Computed values

r2SCAN shifted to the HSE06 gap run on Ag2Te4O11 (P-1, No. 2) finished: 589 nm refractive index for polarization 22° off the c-axis = 2.26, refractive index at 589 nm for light polarized at 21° to b = 2.30, RI at 589 nm (vibration direction 13° from a) = 2.38